First-principles data

- SiI(ads) on CoSi2(111) with Si termination: rev-vdW-DF2 nearest-neighbour distance from adsorbate Si to surface Si 2.47 angstrom, minimum adsorbate–surface Si–Co distance 2.51 angstrom, r(Si–I) within the adsorbate 2.49 angstrom
- pristine TiN(100), C atom (bonded to 2 H and 2 C; one of 2 alike) of intact adsorbed trimethyl(pyrrolidino)silane, coverage 0.86 per nm²: r²SCAN+rVV10 carbon–hydrogen bond length 1.09 angstrom, shortest C–C bond length 1.52 angstrom, largest bonded C–C distance 1.53 angstrom, height h above the top non-H atom of the adsorbate-free slab 3.4 angstrom
- B2Ir3Lu in P6/mmm, #191, r2SCAN structure: LAK G/A (ballistic) across (0001) 0.606 ×10¹⁵ S/m², G/A (ballistic) across (10-10) 0.340 ×10¹⁵ S/m², G/A (ballistic) across (11-20) 0.342 ×10¹⁵ S/m², G/A (ballistic) across (10-11) 0.558 ×10¹⁵ S/m²
- 4H-SiC in P63mc, In on C's site, 4H polytype, hexagonal (h) C site, charge -1: r²SCAN + T-matrix (remark: not checked against measurements; the defect's scattering is probably a little low; a weak resonance can come from the cell's size) frequency of resonant phonon scattering 3.7 THz
- amorphous In-Ga oxide (In:Ga = 1:1), O atom (bonded to 4 In at 2.16 to 2.32 Å), defect-free, quenched sample 4: LAK on r²SCAN geometries (remark: such values missed their lab check; a learned potential made the glass) nuclear quadrupole coupling constant C_Q of ¹⁷O -1.86 MHz
- gas-phase dissociative electron attachment e⁻ + GeH2(SMe2) → GeH2⁻ + Me2S: CCSD(T)//ωB97X-D3(BJ) (remark: not checked against measurements) thermochemical reaction threshold ΔE(0 K) -0.11 eV
- BiPh3 adsorbed on hydroxylated α-Al2O3(0001), with 15.3 bridging OH per nm², coverage 0.73 per nm², intact: r²SCAN+rVV10 (remark: not checked against measurements) binding energy to the surface (negative if bound) -1.14 eV
- aqueous [Cu(C10H12N2O8)]²⁻ ion, distorted octahedral, doublet, ligand bound by 2 amine N and 4 carboxyl O; ligand, in any protonation state: ethylenediaminetetraacetate: B3LYP-D4/C-PCM with no outer waters ZPE 621.0 kJ/mol, number of atoms coordinated to Cu 6